Simulation summary

Crystal & System & Theory & Remark & Result \\
\hline
I in place of one Ir atom 3.5 Å below the Si-terminated IrSi(011) surface & axes b < a < c & rev-vdW-DF2 & a whole plane shifted sideways, so it may depend on the slab's size; metastable, as a structure with a displaced host atom lies lower & h_I above the clean-surface top atomic plane -3.43 Å; Δr(I) relative to the lattice site 0.43 Å; I–Si NN distance 2.58 Å; I–Ir NN distance 2.79 Å; atoms-in-molecules (AIM) charge of iodine -0.10 e; maximum atomic displacement d$_{max}$ in the host 0.69 Å \\
C54-TiSi$_{2}$(111) slab with one I atom substituted at the Ti site 4.7 Å below its Si-terminated surface & lattice parameters a < b < c & rev-vdW-DF2 & the clean surface is partly reconstructed & h_I above the clean-surface top atomic plane -4.94 Å; Δr(I) relative to the lattice site 0.59 Å; I–Si NN distance 2.52 Å; I–Ti NN distance 2.83 Å; atoms-in-molecules (AIM) charge of iodine -0.48 e; maximum atomic displacement d$_{max}$ in the host 0.63 Å \\
single I impurity on a lattice site in the uppermost plane of the stepped (10$\bar{1}$5) surface of Ru & I displaced from the lattice site after relaxation & rev-vdW-DF2 & - & h_I above the clean-surface top atomic plane 1.15 Å; Δr(I) relative to the lattice site 1.34 Å; I–Ru NN distance 2.79 Å; atoms-in-molecules (AIM) charge of iodine -0.20 e; maximum atomic displacement d$_{max}$ in the host 0.10 Å \\
ferromagnetic Ni(111) slab with one I-for-Ni substitution 2.0 Å below the surface & - & rev-vdW-DF2 & - & h_I above the clean-surface top atomic plane -1.86 Å; Δr(I) relative to the lattice site 0.14 Å; I–Ni NN distance 2.53 Å; atoms-in-molecules (AIM) charge of iodine 0.16 e; change in the slab's magnetic moment -3.0 μB; maximum atomic displacement d$_{max}$ in the host 0.24 Å \\